r2SCAN+U run on Cr2O8SnTe(1 1 2) surface in No. 65, terminated by 4 O over Cr2SnTe, from the bulk band edges finished: electron affinity (EA) = 5.36 eV
r²SCAN run on trigonal F6GeK2(0001) surface, terminated by K over 3 F, from the bulk band edges finished: electron affinity (EA) = 1.09 eV
HSE run on CaTe2O5 in P21/c, (100) surface, ending in O over Te, from the bulk band edges finished: electron affinity (EA) = 2.89 eV
r2SCAN+rVV10 run on Br9Rb3Sb2(10-10) surface in No. 164, terminated by half a plane of RbBr over 2 Br, from the bulk band edges finished: electron affinity (EA) = 3.48 eV